Calculated properties

* glassy InGaZnO₄, O atom (bonded to 2 In, 1 Ga and 1 Zn; 3.26 Å from the defect) at an O vacancy holding one H (charge -1; as H on metal; the missing O was bonded to 1 In, 1 Ga and 1 Zn; nearest metals In at 1.6 Å, Ga at 1.7 Å, Zn at 2.5 Å, Zn at 2.7 Å and Ga at 3.7 Å): LAK on r²SCAN geometries (remark: such values missed their lab check; a learned potential made the glass; metals trap two of the electrons, and in HSE06 such forms are almost never as stable as charge +1) ¹⁷O quadrupole coupling C_Q (eQV_zz/h) 3.57 MHz
* amorphous In-Zn oxide (In:Zn = 1:5), O atom (bonded to 1 In and 3 Zn; 3.38 Å from the defect) at an O vacancy (charge 0; the missing O was bonded to 4 Zn; nearest metals Zn at 1.5 Å, Zn at 1.8 Å, Zn at 2.0 Å, Zn at 2.4 Å and Zn at 3.2 Å): HSE06 on r²SCAN geometries (remark: such values missed their lab check; a learned potential made the glass) ¹⁷O quadrupole coupling C_Q (eQV_zz/h) -2.29 MHz
* amorphous In-Ga-Zn oxide (In:Ga:Zn = 2:1:1), O atom (bonded to 2 In and 1 Zn at 1.94 to 2.09 Å), defect-free, quenched sample 5: LAK on r²SCAN geometries (remark: such values missed their lab check; a learned potential made the glass) ¹⁷O quadrupole coupling C_Q (eQV_zz/h) 4.27 MHz
* amorphous In-Ga-Zn oxide (In:Ga:Zn = 3:1:2), O atom (bonded to 3 In and 1 Zn; 2.85 Å from the defect) at interstitial H (charge -1; as H on metal; nearest metals In at 1.8 Å, Ga at 2.2 Å, Zn at 2.3 Å, In at 3.1 Å and In at 3.3 Å): HSE06 on r²SCAN geometries (remark: such values missed their lab check; a learned potential made the glass; usually not the lowest form at this charge) ¹⁷O quadrupole coupling C_Q (eQV_zz/h) -1.62 MHz